DFT results

C12H32Cl2CuN4O8 (P-1) was studied in r2SCAN+rVV10, where its C24 equals -3.0 GPa, its C25 equals 0.1 GPa, its C26 equals -2.1 GPa, its C34 equals 3.0 GPa, its C35 equals -3.7 GPa and its C36 equals -0.6 GPa.
Sr$_3$Ba$_3$As$_4$P$_2$ (P-62m) was studied in r2SCAN+rVV10, where its C11 equals 68.3 GPa, its C12 equals 29.8 GPa, its C13 equals 28.0 GPa, its C33 equals 72.9 GPa and its C44 equals 28.1 GPa.
GaMn$_2$MgO$_6$ (P1) was studied in r2SCAN+U, where its C44 equals 84.0 GPa, its C55 equals 72.2 GPa, its C66 equals 100 GPa, its C14 equals -3.6 GPa, its C15 equals 1.1 GPa and its C16 equals 12.8 GPa.
Sn$_4$AuAg$_2$ (C2/m) was studied in DFT (r2SCAN), where its C11 equals 109 GPa, its C12 equals 48.2 GPa, its C13 equals 52.6 GPa, its C22 equals 97.2 GPa, its C23 equals 62.6 GPa and its C33 equals 97.5 GPa.
Rh$_2$CoMn$_3$As$_3$ (Amm2) was studied in DFT (r2SCAN), where its C44 equals 51.6 GPa, its C55 equals 55.7 GPa and its C66 equals 44.8 GPa.
Within r2SCAN+rVV10, CuBa$_2$As$_2$ (C2/m) is found to have a C44 of 32.3 GPa, a C55 of 36.8 GPa, a C66 of 23.7 GPa, a C15 of -4.0 GPa, a C25 of 3.1 GPa and a C35 of 0.7 GPa.
Within DFT (r2SCAN), Ni$_4$ScP$_2$ (P4$_2$/mnm) is found to have a C11 of 271 GPa, a C12 of 141 GPa, a C13 of 157 GPa, a C33 of 301 GPa, a C44 of 98.8 GPa and a C66 of 84.5 GPa.
Within DFT (r2SCAN), CuY$_2$As (Amm2) is found to have a C11 of 148 GPa, a C12 of 59.3 GPa, a C13 of 52.2 GPa, a C22 of 139 GPa, a C23 of 50.9 GPa and a C33 of 147 GPa.